r²SCAN gives insoluble anhydrite (CaSO4) a net moment of 0.0 μB per atom.
r²SCAN gives monoclinic N1 Ta1 Ti1 (P2/m, #10) a volume of 13 Å³ per atom.
optB86b-vdW predicts that monoclinic Ag1 Bi1 O2 (P2_1/m, #11) has a density of 8.11 g/cm³ and an energy above competing phases of 18 meV/atom.
r2SCAN+rVV10 gives hexagonal Cu1 In3 Sc5(30-34) surface (P6_3/mcm, #193) a surface energy of 1.5 J/m².
r²SCAN gives hexagonal Hg1 N2 Ti3(0001) surface (P6_3/mmc, #194) (remark: on (0001), next to Ti) a barrier to splitting adsorbed H2O in r2SCAN of 0.53 eV, a transition-state energy for splitting H2O in r2SCAN of -0.198 eV and an energy of H2O's fragments side by side in r2SCAN of -3.26 eV.
r2SCAN+rVV10 predicts that tetragonal Si1 Te1 Y2 (I4_1/amd, #141) has a density of 5.09 g/cm³, an energy above competing phases of 65 meV/atom, a cohesive energy of 5.26 eV/atom and a states at Fermi level of 0.13 per eV per atom.
the study of a defect (r2SCAN, along one configuration coordinate) gives Cr on Sc's site in Sc2O3 (R-3c) a width of the defect's emission band at half its height, at 300 K of 0.69 eV and a defect's Huang-Rhys factor of 13.6.
the study of adsorption in HSE06 (starting from r2SCAN's structures) predicts that η-Hf3N2(01-15) surface (R-3m, #166) has an adsorption energy of H by HSE06 of -1.50 eV.
r²SCAN predicts that tetragonal Cu6 Sc1 Si2(102) surface (P4/mmm, #123) has a surface energy of 1.5 J/m².
r2SCAN+rVV10 gives monoclinic In2 Te6 Zn3(20-1) surface (C2, #5) an ionization potential of 5.3 eV.
r²SCAN gives the (10-10) surface of TiP-type ZrAs (P63/mmc) an adsorption energy of whole NH3 in r2SCAN of -1.19 eV.
r²SCAN gives half-Heusler NiZnSb an energy of formation of -0.2 eV per atom.
r²SCAN gives the (001) surface of MnP4 (Cc) (no spin) (remark: may be polar) a surface energy of 1.0 J/m².
r2SCAN+rVV10 gives rhombohedral Dy1 K1 O2(10-14) surface (R-3m, #166) (atoms: as cut) (remark: 4f levels left out) a semilocal ionisation energy of 4.92 eV and a semilocal electron affinity of 0.49 eV.
r²SCAN gives cubic Al1 Ir1 Mg2(110) surface (F-43m, #216) a surface energy of 1.1 J/m².
r2SCAN+rVV10 predicts that monoclinic Br4 Li1 Sb1 (P2/m, #10) has a calculated band gap of 2.0 eV.
r²SCAN predicts that orthorhombic Se3 Y5(001) surface (Pnma, #62) has a work function of 3.1 eV.
r2SCAN+rVV10 gives the (100) surface of Cs2NaVO4 (P21/m) a semilocal ionisation energy of 4.90 eV and a semilocal electron affinity of 0.54 eV.
r²SCAN predicts that rhombohedral La1 O2 Y1 (R-3m, #166) has a volume of 21 Å³ per atom.
r²SCAN gives monoclinic As2 O7 Ti1 (C2/c, #15) an energy of formation of -1.9 eV per atom.
r2SCAN+rVV10 predicts that rhombohedral Hf4 N5 Sc1 (R-3m, #166) has a volume of 11 Å³ per atom.
r2SCAN+rVV10 predicts that tetragonal La4 Pb1 Se3 (I4/mmm, #139) has a shear modulus of 36 GPa and a Young's modulus of 91 GPa.
the study of a defect in HSE06 (with r2SCAN+rVV10's lattice and size correction) gives V(S) in I-phase Cu2MoS4 a distance of the anion vacancy's deepest level from a band edge, by HSE06 of 0.38 eV and a defect's donor level by HSE06, below the conduction-band bottom of 1.60 eV.
r²SCAN predicts that tetragonal In1 Ni2 Zr2(111) surface (P4/mbm, #127) (spin-paired calculation) has a surface energy of 1.8 J/m².
HSE06+D3 gives orthorhombic N3 Na1 Si2 (Cmc2_1, #36) a calculated band gap of 6.0 eV.
r²SCAN gives hexagonal Hf1 Nb1 Ni6 (P-6m2, #187) a shear modulus of 89 GPa and a Young's modulus of 236 GPa.
r2SCANh gives tetragonal Be8 Cd7 O16 Pb1 (I-4, #82) a calculated band gap with spin-orbit coupling of 1.69 eV, a density of 6.55 g/cm³ and an energy above competing phases of 148 meV/atom.
RPBE gives orthorhombic Ho1 Rh1 Sb1 (Pnma, #62) (remark: −1.47 eV on another face) an adsorption energy of N by RPBE of -0.01 eV.
r²SCAN gives tetragonal Ga3 Nd5 (I4/mcm, #140) an energy of formation of -0.5 eV per atom.
HSE predicts that monoclinic Li1 O8 Ta3 (C2/c, #15) has a calculated least direct gap of 5.11 eV, a calculated band gap with spin-orbit coupling of 4.98 eV, a density of 8.16 g/cm³ and an energy above competing phases of -5 meV/atom.
HSE gives trigonal Ag1 Po2 Sc1 (P3m1, #156) a calculated band gap of 1.0 eV.
r²SCAN predicts that a dilute Sb dopant in monoclinic C1 Hf1 Ti1 (C2/m, #12) has a heat of solution of Sb of 2.43 eV, a heat of solution of Sb at saturation of 4.24 eV and a change of volume by one atom of Sb of 19.6 Å³.